Simulation summary

crystal	symmetry	case	method	remark	result
MoS2	R-3m	-	PBEsol+DMFT	-	maximum long-time d-shell magnetic moment in the paramagnetic phase 0.097 Bohr magnetons; max. instantaneous d moment 1.765 Bohr magnetons; quasiparticle mass enhancement 1/Z 1.081
hexagonal Pt2 Sn1 U1	P63/mmc	(0001)-plane biaxial strain: +1.6%	DFT-LDA	-	magnetization M 0.26 μ_B/atom
tetragonal Ag2 Mg1 Pd5	I4/mmm	-	DFT-LDA	-	calculated bandgap 0.00 eV
Zn2GeSiN4	I-4	-	PET-OMAD-S (machine-learned potential)	-	isotropic shear modulus μ (Hill approximation) 103.9 GPa; polycrystalline Young's modulus (Hill) 263.3 GPa; C11 278.1 GPa; C12 142.6 GPa; C13 148.6 GPa; C33 264.1 GPa
orthorhombic Ge5 In7	Pmm2	-	PET-MAD-S 1.6 (machine-learned potential)	without LO-TO splitting	highest optical phonon frequency at Γ 142 cm^-1
trigonal Au2 Co1 In2	P3m1	-	HSE06 hybrid DFT	-	magnetization M 0.40 μ_B/atom
monoclinic Al7 Co1 Cu6	P2/m	-	MACE-MPA-0 (machine-learned potential)	without LO-TO splitting	highest optical phonon frequency at Γ 331 cm^-1
monoclinic Bi2 O6 Zn1	C2/m	-	r2SCAN meta-GGA	-	D_calc 7.976 g cm⁻³; average nearest-neighbour interatomic distance 1.997 angstrom; lattice parameter a 10.45 angstrom; cell length b 3.997 angstrom; c-axis length 6.440 angstrom; lattice parameter β (conventional cell) 116.3 °
CsNaBi2Ti4O12	Amm2	-0.5% biaxial strain in the (001) plane	DFT (PBEsol)	-	E_strained − E_unstrained 0.382 meV/atom; ⟨σ∥⟩ (tension positive) -0.820 GPa
monoclinic Ag1 Al1 Sr2	P21/m	-	PET-OMat-S (machine-learned potential)	doubtful: it relaxed to a cell whose proportions differ from the given one's by over 8%	heat of formation -0.23 eV/atom
AgSbH6	P4/mmm	P4/mmm order with 67% unlike pairs	SOGGA	-	density of states N(E) averaged over approximately EF ± 0.4 eV 0.138 states/eV per atom; ΔE relative to the Fm-3m configuration 30.54 meV/atom
rhombohedral Al3 Ir3 Si1	R-3m	-	HISS	-	C33 376.6 GPa; C44 87.17 GPa; Poisson's ratio from the Hill-averaged bulk and shear moduli 0.316; aggregate compressional wave velocity VP 5.627 km s⁻¹; polycrystalline shear wave velocity 2.922 km s⁻¹; θD^el 400.4 K
trigonal Al6 As8 Ga1 Sc1	P3m1	-	r2SCAN meta-GGA	doubtful: the cell is unstable against strain in DFT	C44 10.62 GPa; Poisson's ratio from the Hill-averaged bulk and shear moduli 0.344; aggregate compressional wave velocity VP 5.250 km s⁻¹; polycrystalline shear wave velocity 2.560 km s⁻¹; θD^el 298.9 K
monoclinic Br5 Li2 Ni1	Cm	+1.6% biaxial strain parallel to (010), zero out-of-plane strain	HSE06 hybrid DFT	-	magnetization M 0.00 μ_B/atom
MgYRh2Ge2	P-3m1	-	DFT (PBEsol)	-	heat of formation -0.80 eV/atom
rhombohedral Fe1 O6 Sc2 Sr1	R-3	-	CHGNet 0.3.0 (machine-learned potential)	-	cell volume per atom 13.5 Å³/atom
tetragonal Hg8 Mg1	I4/mmm	-	HSE06 hybrid DFT	-	heat of formation -0.02 eV/atom
tetragonal Co1 Ge2 Pd3 Si2	P4mm	using the PtPd3Ge2Si2 cell parameters	DFT (PBEsol)	-	calculated bandgap 0.00 eV
tetragonal ordered Sn0.5Si2.5N4	I-4	-	PET-OMAD-S (machine-learned potential)	-	isotropic shear modulus μ (Hill approximation) 108.6 GPa; polycrystalline Young's modulus (Hill) 281.6 GPa; C11 323.4 GPa; C12 189.9 GPa; C13 187.6 GPa; C33 303.4 GPa
tetragonal ordered Sr0.25Ca0.75Mg	P4/mmm	-	HISS	-	calculated bandgap 0.00 eV
tetragonal Mn1 Ni1 Sn4	P4/mmm	-	PET-OMat-S (machine-learned potential)	not the ground state	heat of formation 0.01 eV/atom
monoclinic ordered InSe1.25S0.75	Cm	ordered, space group Cm, 33% unlike pairs	DFT-LDA	doubtful: it includes the strain energy of another functional's geometry	energy per atom referenced to the Cm-ordered phase with 44% unlike pairs -0.581 meV/atom
VWS3Se	P3m1	at 6 GPa	HSE06+D3(BJ)	-	magnetization M 0.17 μ_B/atom
trigonal As1 Ga6 N4 P1	P3m1	-	r2SCAN meta-GGA	-	C44 65.16 GPa; Poisson's ratio from the Hill-averaged bulk and shear moduli 0.254; hardness (Vickers, empirical estimate) 11.57 GPa; aggregate compressional wave velocity VP 6.457 km s⁻¹; polycrystalline shear wave velocity 3.707 km s⁻¹; θD^el 503.9 K